When Ga2Te3 in #9 is calculated with r2SCAN+rVV10, the bulk modulus is 31 GPa.